Cr5Mo (C2/m)
functional: HSE
N(E) within ~0.2 eV of E_F: 0.443 states/eV per atom

ZnPtZr (Cmcm)
functional: vdW-DF2
N(E) within ~0.2 eV of E_F: 0.558 states/eV per atom